Crystal, Symmetry, Functional, Result, experiment
La2MoO6, I41/acd, DFT (r2SCAN), ρ_calc 5.78 g/cc; formation energy with respect to competing phases -56 meV per atom; E_coh per atom 6.57 eV/atom, -
cubic DyGa₃, "Pm3̄m, #221", DFT (r2SCAN), ρ_calc 8.15 g/cc; formation energy with respect to competing phases 33 meV per atom; Fermi-level density of states 0.42 per eV per atom, -
monoclinic Bi₂(SO₄)₃, "C2/c, #15", DFT (r2SCAN), ρ_calc 4.83 g/cc; formation energy with respect to competing phases -38 meV per atom; E_coh per atom 4.26 eV/atom, Bi2(SO4)3 (phase not stated): density = 5.08 g/cm³
monoclinic CaAl₂O₄, "P2₁, #4", DFT (r2SCAN), ρ_calc 2.94 g/cc; formation energy with respect to competing phases 15 meV per atom; E_coh per atom 6.26 eV/atom, CaAl2O4 (P21/c): density = 2.98 g/cm³
monoclinic Sr₂CuSn₃, "Cm, #8", DFT (r2SCAN), ρ_calc 5.92 g/cc; E_coh per atom 3.36 eV/atom; Fermi-level density of states 0.465 per eV per atom, -
Sc2GaTe, C2/m, DFT (r2SCAN), ρ_calc 4.93 g/cc; formation energy with respect to competing phases 176 meV per atom; E_coh per atom 4.14 eV/atom; Fermi-level density of states 0.59 per eV per atom, -
cubic Ca₂TiO₄, "Fd3̄m, #227", DFT (r2SCAN), ρ_calc 3.40 g/cc; formation energy with respect to competing phases 88 meV per atom; E_coh per atom 6.19 eV/atom, -
Zn3Te2Se, Cc, r2SCAN+rVV10, ρ_calc 5.62 g/cc; formation energy with respect to competing phases 13 meV per atom; E_coh per atom 2.75 eV/atom, -
hexagonal BaThN₂, "P6₃/mmc, #194", DFT (r2SCAN), ρ_calc 8.40 g/cc; formation energy with respect to competing phases -91 meV per atom; E_coh per atom 5.80 eV/atom, -
orthorhombic ScHf₂Sn, "Cmcm, #63", r2SCAN+rVV10, ρ_calc 10.02 g/cc; formation energy with respect to competing phases 126 meV per atom; E_coh per atom 5.59 eV/atom; Fermi-level density of states 0.66 per eV per atom, -
trigonal Ca₇Ag₁₆BiSe₁₆, "P3̄m1, #164", r2SCANh, ρ_calc 6.18 g/cc; formation energy with respect to competing phases 35 meV per atom, -
orthorhombic GaTi₆N₄, "Cmcm, #63", DFT (r2SCAN), ρ_calc 5.52 g/cc; formation energy with respect to competing phases 32 meV per atom; E_coh per atom 6.14 eV/atom; Fermi-level density of states 0.47 per eV per atom, -
rhombohedral MgZrO₃, "R3̄, #148", DFT (r2SCAN), ρ_calc 4.68 g/cc; formation energy with respect to competing phases 70 meV per atom; E_coh per atom 6.55 eV/atom, -
Sm2(CN2)3, C2/m, DFT (r2SCAN), ρ_calc 4.68 g/cc; formation energy with respect to competing phases -272 meV per atom, -
tetragonal LiRhSn₄, "I4/mcm, #140", DFT (r2SCAN), ρ_calc 7.73 g/cc; formation energy with respect to competing phases -9 meV per atom; E_coh per atom 3.67 eV/atom; Fermi-level density of states 0.20 per eV per atom, -
tetragonal Cu₃Ag, "P4/nmm, #129", DFT (r2SCAN), ρ_calc 9.59 g/cc; formation energy with respect to competing phases 57 meV per atom; E_coh per atom 3.58 eV/atom; Fermi-level density of states 0.29 per eV per atom, -
Hf3Ni2Si3, Cmcm, DFT-LDA, ρ_calc 10.55 g/cc; formation energy with respect to competing phases -1 meV per atom; Fermi-level density of states 0.42 per eV per atom, "density = 9.97 g/cm³ (orthorhombic, X-ray density, X-ray diffraction)"
orthorhombic perovskite CaVO₃, -, r2SCAN+U+rVV10, ρ_calc 4.32 g/cc; formation energy with respect to competing phases -18 meV per atom, "density = 4.291 g/cm³ (perovskite type, X-ray cell volume)"
triclinic Pm₁₅LuSe₈O₄₈, "P1, #1", DFT (r2SCAN), ρ_calc 6.69 g/cc; formation energy with respect to competing phases 49 meV per atom, -
hexagonal NdVGe₃, "P6₃/mmc, #194", DFT (PBEsol), ρ_calc 7.47 g/cc; formation energy with respect to competing phases 14 meV per atom; Fermi-level density of states 0.36 per eV per atom, -
rhombohedral GeSb₂Te₄, "R3m, #160", r2SCAN+rVV10, ρ_calc 6.30 g/cc; formation energy with respect to competing phases 15 meV per atom; E_coh per atom 2.91 eV/atom, "GeSb2Te4 (stable, layered, R-3m): density = 6.467 g/cm³ (calculated from lattice parameters)"
cubic MgSc₂S₄, "Fd3̄m, #227", DFT (r2SCAN), ρ_calc 2.66 g/cc; formation energy with respect to competing phases -14 meV per atom; E_coh per atom 5.15 eV/atom, -
tetragonal YPd₄Al₈, "I4/mmm, #139", r2SCAN+rVV10, ρ_calc 5.86 g/cc; formation energy with respect to competing phases 36 meV per atom; E_coh per atom 4.75 eV/atom; Fermi-level density of states 0.24 per eV per atom, -
cubic Y₅Mg₂₄, "I4̄3m, #217", DFT (r2SCAN), ρ_calc 2.39 g/cc; formation energy with respect to competing phases 10 meV per atom; E_coh per atom 2.19 eV/atom; Fermi-level density of states 0.62 per eV per atom, -
delafossite YCuO2, R-3m, hybrid DFT (HSE06), ρ_calc 5.00 g/cc; formation energy with respect to competing phases -16 meV per atom, -
orthorhombic SrAlSiN₃, "Pmc2₁, #26", DFT (r2SCAN), ρ_calc 4.18 g/cc; formation energy with respect to competing phases 18 meV per atom; E_coh per atom 5.52 eV/atom, "SrAlSiN3 (orthorhombic, Cmc21): density = 4.145 g/cm³ (calculated from X-ray cell)"
monoclinic Pd₅B₂, "C2/c, #15", DFT (r2SCAN), ρ_calc 10.57 g/cc; E_coh per atom 4.96 eV/atom; Fermi-level density of states 0.313 per eV per atom, density = 10.684 g/cm³ (X-ray)
orthorhombic K₂WO₄, "Pnma, #62", r2SCAN+rVV10, ρ_calc 4.23 g/cc; formation energy with respect to competing phases 19 meV per atom; E_coh per atom 5.46 eV/atom, "K2WO4 (monoclinic, C2/m): density = 4.208 g/cm³"
UTiNb2O10, Fddd, r2SCAN+rVV10, ρ_calc 5.60 g/cc; formation energy with respect to competing phases 5 meV per atom; E_coh per atom 6.90 eV/atom, -
monoclinic Sr₂Cu₂HfS₅, "C2/m, #12", DFT (r2SCAN), ρ_calc 5.16 g/cc; formation energy with respect to competing phases -25 meV per atom; E_coh per atom 4.88 eV/atom, -
hexagonal Sc₃Pd₂Hg₃, "P6̄2m, #189", DFT (r2SCAN), ρ_calc 9.98 g/cc; formation energy with respect to competing phases 6 meV per atom; E_coh per atom 3.37 eV/atom; Fermi-level density of states 0.58 per eV per atom, -
monoclinic Cd₂ScSbO₆, "P2₁/c, #14", DFT (r2SCAN), ρ_calc 6.79 g/cc; formation energy with respect to competing phases -20 meV per atom; E_coh per atom 4.66 eV/atom, -